| crystal | case | functional | remark | thermodynamic energy threshold E_thr at 0 K [eV] |
|---|---|---|---|---|
| gas-phase ion-pair formation e⁻ + AsHMe → AsH⁻ + CH3⁺ + e⁻ | - | B2GP-PLYP-D3(BJ)//ωB97X-D3(BJ) | not checked against measurements | 11.24 |
| gas-phase negative ion formation via e⁻ + SiOF2 → SiF2⁻ + O | - | r2SCAN-D4//ωB97X-D3(BJ) | not checked against measurements | 4.92 |
| F-atom loss on electron ionization of gaseous C2F3I (products: CF2CI⁺ + F + 2 e⁻) | parent molecule: trifluoroiodoethylene | ωB97M-V//ωB97X-D3(BJ) | - | 13.76 |
| gas-phase ion-pair formation e⁻ + HfCl4(NCMe) → HfCl4⁻ + MeCN⁺ + e⁻ | NCMe: acetonitrile | B2GP-PLYP-D3(BJ)//ωB97X-D3(BJ) | not checked against measurements | 11.80 |